Calculated properties

harmonic transition-state theory on RPBE//rev-vdW-DF2 predicts that the reaction Ru(dmpd)2* → Ru(CH3C(CH)CHC(CH2)CH3)(dmpd)* + H* on Ru(0001) precovered with 5.0 H per nm² (1.59 nm² cell, dmpd: 2,4-dimethylpentadienyl) (remark: the search may have missed a lower arrangement of the layer; the barrier may be too low, as DFT didn't follow the whole path; any barrier to entering the layer is left out; no saddle, as the path falls straight to the products; may be too fast, as any rise to the separated fragments isn't counted) has a log₁₀ of the reaction probability per gas-surface collision at 300 °C, without blocking by the layer of -19.0.
r2SCAN+rVV10 gives single K atom on freestanding 1H-MoS2 monolayer with one S vacancy in the top S layer (remark: this method missed its lab check) a binding strength at the deepest site, measured from the isolated atom (positive if bound) of 3.02 eV, a saddle-point energy for passing through, measured from the free-atom limit of 7.01 eV, an energy at the most stable site relative to bulk K of -2.10 eV, a saddle-point energy for K permeation through the sheet, relative to bulk K of 7.93 eV, an energy of the lowest-energy site referenced to the adatom on the pristine sheet of -1.08 eV and an energy relative to an adatom on the pristine sheet at the transition state for passing through of 8.95 eV.
rev-vdW-DF2 gives the band of the bend of NH bonded to C and two Cu (mixed with the skeletal bend at CH bonded to two C; skeletal bend at C bonded to two C and N; the 4th highest in wavenumber of 4 such; one mode per cell) at the reacting site after the step aniline → NHPh* + H* (aniline dissociates at a bond to H) on clean (111) surface of copper (cell covering 0.9 square nanometres) (remark: not checked against measurements; the product may have lower forms) an infrared band strength per cell for out-of-plane polarisation of 0.0 km/mol.
hybrid DFT (HSE06) predicts that one added water molecule (whole or as two hydroxyls) in amorphous In-Ga oxide (In:Ga = 2:1) (at a site beside a void where it rests at charge 0 as two hydroxyls, with O bonded to Ga at 1.88 Å, Ga at 1.98 Å, and O bonded to In at 2.14 Å, In at 2.20 Å) (remark: a learned potential made the glass; not checked against measurements, and a related check on crystals missed; one site in one model) has an E(2 OH) − E(intact molecule) of -0.15 eV.
PW6B95-D3(BJ)//ωB97X-D3(BJ) predicts that the gas-phase reaction MoO2Br2 + SiH(OSiH3)3 → Mo(OSi(OSiH3)3)(OH)Br2 (second reactant: a molecular model of a hydride; surface modeled: silica) (remark: not checked against measurements) has an enthalpy barrier at 298 K with respect to the free reactants on the singlet potential energy surface of 164.2 kJ/mol.
r2SCAN + spin-orbit coupling + Boltzmann transport with a constant mean free path predicts that tetragonal molybdenum disilicide (geometry optimized at the r²SCAN level) (remark: not checked against measurements) has a Δρ_⊥/ρ_0 (orbital, averaged over three axes, Bλ = 100 T·nm) of 0.48 %, a Δρ_⊥/ρ_0 (orbital, averaged over three axes, Bλ = 1000 T·nm) of 29 %, a longitudinal Lorentz-force magnetoresistance Δρ/ρ_0 (three-axis mean, B × mean free path = 100 T nm) of 0.011 % and a longitudinal Lorentz-force magnetoresistance Δρ/ρ_0 (three-axis mean, B × mean free path = 1000 T nm) of 0.41 %.
CCSD(T)//ωB97X-D3(BJ) predicts that RuBr(CO)2 → Ru(CO)2 + Br (gas phase) (remark: not checked against measurements) has a bond dissociation energy (BDE) at 0 K of 3.30 eV.
transition-state theory on optB88-vdW//r2SCAN+rVV10 predicts that the reaction SiMe3(NMe2) → C5H14NSi* + H* (by C-H scission; SiMe3(NMe2) = (dimethylamino)trimethylsilane) on bare TiC(100) (1.21 nm² cell, gas at 10 Pa) (remark: r2SCAN+rVV10 missed its lab check on sticking probabilities; with estimated vibrations) has a log10 k_fwd (k_fwd in s⁻¹, adsorbed reactant) at 250 °C of 0.5.
DFT (r2SCAN) gives a Li dopant on a Hf site (Li_{Hf}) in monoclinic hafnia (spin-polarized, total moment 2 μB at charge state +1 and 1 μB at charge state 0) (remark: the same atoms are lower as another defect; one charge would lose its carrier to a band; from an extrapolated curve; such values missed their lab check) a Franck–Condon energy E_FC in final charge state +1, from the ground-state geometry of initial charge state 0 of 0.79 eV and a Huang-Rhys parameter for charge state +1, from the relaxed geometry of charge state 0 of 23.
r2SCAN ΔSCF on HSE06 geometries predicts that a Si atom (bonded to 1 F at 1.61 Å and 3 Si at 2.36 to 2.42 Å; bonded to the added F; 0.8 Å into the Si from the interface) at a Si dangling bond (backed by three Si) with added F (charge 0; 0.1 Å into the Si from the interface) in a stack of SiO2 on Si(001) (model 3) (remark: atoms' shifts narrowly missed their lab check; one small model of the interface; the frozen core made Si's shifts 12% too large in test molecules) has a Si 2p BE shift vs. the same atom without the defect of 1.06 eV.
dielectric-dependent range-separated hybrid r2SCAN predicts that Mg on B's site in free-standing monolayer h-BN has a ground-state charge for electron chemical potential at midgap of -1 e, a largest stable q (signed) of 1 e and a lowest thermodynamically stable charge state of -1 e.
transition-state theory on rev-vdW-DF2//r2SCAN+rVV10 predicts that the reaction MoF6 → MoF5* + F* on bare amorphous Al2O3 (1.11 nm² cell, gas at 10 Pa) (remark: this method missed its lab check on sticking probabilities; a higher saddle may lie on the way; one patch of a glass that a learned potential made; the adsorbed molecule has a nearly broken bond; the product can fall back, so it assumes a further step that takes 1 s) has a base-10 logarithm of the per-site net rate in s⁻¹ at 150 °C, assuming no competing reactions of 2.5, a base-10 logarithm of the per-site net rate in s⁻¹ at 250 °C, assuming no competing reactions of 2.3, a base-10 logarithm of the per-site net rate in s⁻¹ at 350 °C, assuming no competing reactions of 2.2 and a base-10 logarithm of the per-site net rate in s⁻¹ at 450 °C, assuming no competing reactions of 2.0.
RPBE gives MeOH adsorbed on bare cubic TaN(100), distorted (molecular adsorbate, areal density 0.65 nm⁻²) (remark: the thin slab distorts; the surface is metastable, as it has a lower form) a shortest bond from adsorbate O to surface Ta of 2.34 Å.
scalar-relativistic r2SCAN predicts that the aluminum–arsenic neutral-atom pair in isolation (lowest state found, impact parameter b = 0, vs. E_cm) (remark: not checked against measurements) has a distance of closest approach r_0 at E = 1 eV of 1.750 Å, a distance of closest approach r_0 at E = 3 eV of 1.648 Å, a distance of closest approach r_0 at E = 10 eV of 1.452 Å, a distance of closest approach r_0 at E = 30 eV of 1.203 Å, a distance of closest approach r_0 at E = 100 eV of 0.913 Å and a distance of closest approach r_0 at E = 300 eV of 0.692 Å.
optB88-vdW//rev-vdW-DF2 gives BCl2(a) → BCl(a) + Cl(a) on the Mo(111) facet (remark: the same calculation in rev-vdW-DF2 missed its lab check) an E_a from the adsorbed reactant of 0.09 eV.
DFT (r2SCAN) gives cubic aluminum (Al) (Fm-3m) (one-dimensional strain normal to (100), laterally clamped) (remark: not checked against measurements; approximate; only a few wavevectors were tested) an ideal strength (true stress, limited by phonon instability) of 14.0 GPa and a nominal tensile strain at the onset of instability of 21.0 %.